First-principles data

GFN1-xTB (tight binding) predicts that InGa2AlP4 (space group Pm) has a V/N of 22.9 Å3/atom. DFT-PBEsol gives the (11-20) facet of hexagonal ZnTe (space group P6<sub>3</sub>mc) (slab thickness = 8.6 Å) an ionisation energy of 5.36 eV. As measured, ZnTe (F-43m) has an ionisation energy of 5.79 eV. DFT (LDA) predicts that the (11-20) facet of ordered Cd<sub>0.5</sub>Zn<sub>0.5</sub>S (space group R3m) (slab thickness = 7.9 Å) (remark: doubtful: it includes the strain energy of another functional's geometry) has a γ<sub>surf</sub> of 0.51 J m⁻². DFT-PBE gives a (0001) film of Ti (about 9 Å thick) a computed E<sub>gap</sub> of 0.00 eV. rev-vdW-DF2 predicts that a sheet of GeBiSbSe<sub>4</sub> (space group R3m) (2L) has a nearest-neighbor distance averaged over all atoms of 2.808 Å, a thickness t measured between outermost atomic centres of 23.67 Å and an average layer spacing d<sub>avg</sub> of 13.15 Å. DFT-PBE predicts that the point defect P<sub>C</sub> in C (space group Fd-3m) (substituted fraction x = 1/54) has a computed largest gap near E<sub>F</sub> of 3.694 eV and a computed E<sub>LUMO</sub> − E<sub>HOMO</sub> of 0.000 eV. Experimentally, undoped C (diamond, Fd-3m) has a band gap of 5.4 eV (0 K). DFT-PBEsol gives the (11-20) surface of MgZnO2 (space group P3m1) (8.2 Å film) a γ<sub>surf</sub> of 1.25 J m⁻². DFT-PBEsol predicts that Ti<sub>2</sub>MnO<sub>4</sub> (space group Fd-3m) has a V/N of 10.8 Å3/atom. DFT-PBEsol gives a neutral Ag-on-In antisite in chalcopyrite AgInSe2 (space group I-42d) (32-atom cell, from the pure elements) a defect formation enthalpy ΔH<sub>f</sub> of 1.99 eV. r2SCAN+rVV10 gives the (110) facet of B1 AgCl (slab thickness = 21.2 Å) an ionisation energy of 5.63 eV. As measured, AgCl (Fm-3m) has an ionisation energy of 7.55 eV (UPS). GLLB-SC gives a sheet of W2S3Se (space group P2/m) (1 layer) an electron effective mass of 0.36 mₑ. DFT-PBEsol gives Cs<sub>2</sub>TeBr<sub>5</sub>Cl (space group I4mm) a formation energy of -1.28 eV per atom. revTPSS gives Si<sub>3</sub>C (space group P-4m2) a D(E) averaged from about 0.4 eV below to about 0.4 eV above E<sub>F</sub> of 0.133 states/eV per atom. DFT-PBE predicts that the (11-20) facet of SnTlRbF<sub>6</sub> (space group P3m1) (slab thickness = 6.2 Å) has a computed E<sub>g</sub> (direct) of 4.929 eV. DFT-r2SCAN predicts that the (110) facet of In<sub>4</sub>Au (space group Ccce) (slab thickness = 11.3 Å) has a nearest-neighbor distance averaged over all atoms of 2.804 Å, a film thickness measured between the outermost atomic centers of 10.38 Å and a shortest interatomic distance d<sub>min</sub> of 2.755 Å. DFT (LDA) gives the (100) facet of monoclinic CoGe (slab thickness = 17.1 Å) a workfunction of 4.33 eV. HSEsol gives vanadium incorporated on the titanium sublattice in TiSrO<sub>3</sub> (space group P4/mmm) (+1.5% equibiaxial strain parallel to (001), V doping level 16.7%) a computed E<sub>LUMO</sub> − E<sub>HOMO</sub> of 2.085 eV, a total spin moment per cell of 1 μ_B and a maximum spin magnetic moment on a single atom of 0.752 μ_B. DFT-PBE gives In substituting for Si (10-fold site) in CoNiSi4 (space group R-3m) (1 in 16) a D(E) averaged from about 0.4 eV below to about 0.4 eV above E<sub>F</sub> of 0.225 states/eV per atom. DFT-PBE gives the (010) facet of ordered Cd<sub>0.75</sub>Zn<sub>0.25</sub>S<sub>0.5</sub>Se<sub>0.5</sub> (space group Cm) (slab thickness = 8.4 Å) a γ<sub>surf</sub> of 0.27 J m⁻². HSEsol predicts that a neutral Cd-on-Hg antisite in CdHgSSe (space group R3m) (28-atom cell) has a computed largest gap near E<sub>F</sub> of 0.787 eV and a computed E<sub>LUMO</sub> − E<sub>HOMO</sub> of 0.787 eV. DFT-PBE gives the (11-20) facet of Pb<sub>2</sub>CGe (space group R3m) (slab thickness = 6.1 Å) (remark: doubtful: the cells may differ in a second way, such as a distortion that only some of them made, so their differences needn't come from the stated change) a computed E<sub>gap</sub> of 0.00 eV. DFT-r2SCAN predicts that the (100) surface of NiCu5 (space group C2/m) (18.4 Å film) has a D(E) averaged from about 0.2 eV below to about 0.2 eV above E<sub>F</sub> of 0.451 states/eV per atom. DFT-PBEsol predicts that the (101) facet of gamma-ZrH (slab thickness = 5.4 Å) has a D(E) averaged from about 0.2 eV below to about 0.2 eV above E<sub>F</sub> of 1.061 states/eV per atom. DFT-PBE predicts that the point defect Ga<sub>Si</sub> in Si (substituted fraction x = 1/32) has a substitutional energy of 0.65 eV. HSE06@PBE predicts that the (100) surface of orthorhombic MgSiN2 (space group Pna21) (13.3 Å film) has an electron affinity (EA) of 2.22 eV. DFT-HSE06 gives Sb<sub>2</sub>Se<sub>2</sub>Te (space group R3m) a computed E<sub>gap</sub> of 0.61 eV. DFT-PBEsol gives the (100) facet of tetragonal HfO<sub>2</sub> (slab thickness = 5.3 Å) an electron affinity (EA) of 2.10 eV. Experiment gives HfO2 (phase not stated) an electron affinity of 2.5 eV. DFT (LDA) predicts that the (10-10) facet of InAg<sub>3</sub> (space group P-3m1) (slab thickness = 7.8 Å) has a D(E) averaged from about 0.2 eV below to about 0.2 eV above E<sub>F</sub> of 0.329 states/eV per atom. MACE-MPA-0 (machine-learned potential) predicts that CrMo5Si2 (space group P-4m2) has a V/N of 14.5 Å3/atom. DFT-PBE predicts that the point defect Al<sub>Si</sub> (site 3 of 3) in ordered Sn<sub>0.25</sub>Ge<sub>0.375</sub>Si<sub>0.375</sub> (space group P3m1) (8.33% Al substitution) has a D(E) averaged from about 0.4 eV below to about 0.4 eV above E<sub>F</sub> of 0.102 states/eV per atom. PBE+D3(BJ) gives ordered W<sub>0.25</sub>Mo<sub>0.75</sub>S<sub>1.5</sub>Se<sub>0.5</sub> (space group P3m1) an a-axis length of 3.179 Å and a cell length c of 24.49 Å. DFT-PBE predicts that the (11-20) facet of Ni<sub>2</sub>TiSrSb<sub>2</sub> (space group R3m) (slab thickness = 8.6 Å) has an electron affinity (EA) of 3.55 eV.